DFT results

RPBE//rev-vdW-DF2 run on the reaction Ir(CH2CHCH)(CO)3* → Ir(CO)3* + CH2CHCH* on Si-terminated IrSi(011) (axes b < a < c) (remark: a lower path, on which other bonds change too, may exist) finished: energy barrier for the surface reaction from the adsorbed initial state = 0.92 eV
CCSD(T)//ωB97X-D3(BJ) run on gas-phase ion-pair formation e⁻ + SnMeCl → SnCl⁺ + CH3⁻ + e⁻ (remark: not checked against measurements) finished: minimum energy thermochemically required for the reaction at 0 K = 9.48 eV